First-principles data

an unsupported (100) thin film of brookite-phase TiO2 with 6 cation layers (indexed on a 9.2 × 5.4 × 5.1 Å cell, with 1 H2O taken up on each face per 28 Å² cell) was studied in PBEsol on r²SCAN+rVV10 geometries (remark: not checked against measurements; sensitive to the arrangement of H), where its absolute value of the vacuum-level discontinuity across the film equals 0.00 eV. Within PBEsol on r²SCAN+rVV10 geometries, an unsupported 5-cation-layer ZrO2 (211) slab cleaved from the antipolar Pbca phase (indexed on a 10.1 × 5.3 × 5.1 Å cell, with 4 H2O taken up on each face per 91 Å² cell) (remark: not checked against measurements; sensitive to the arrangement of H) is found to have an absolute value of the vacuum-level discontinuity across the film of 0.00 eV. Within r²SCAN on r²SCAN+rVV10 geometries, a freestanding Ga2O3 membrane with (-201) faces and 6 cation layers, taken from the β polymorph (C2/m) (indexed on a 12.2 × 3.0 × 5.8 Å cell, 2×1 cell, with 2 NH3 taken up on each face per 45 Å² cell) (remark: not checked against measurements; sensitive to the arrangement of H) is found to have an absolute value of the vacuum-level discontinuity across the film of 0.01 eV. Within LDA on r²SCAN+rVV10 geometries, a vacuum-separated HfO2 (111) slab containing 5 cation layers and constructed from the monoclinic structure (space group P21/c) (with 1 HCl taken up on each face per 49 Å² cell) (remark: not checked against measurements; sensitive to the arrangement of H) is found to have an absolute value of the vacuum-level discontinuity across the film of 0.00 eV.